First-principles data

With TPSS, we obtain for trigonal Ta2Nb2C3N [P3m1, No. 156] (remark: doubtful: it includes the strain energy of another functional's geometry) an energy of mixing from TaNbN2 and TaNbC2 in the P-6m2 structure of -14.97 meV/atom.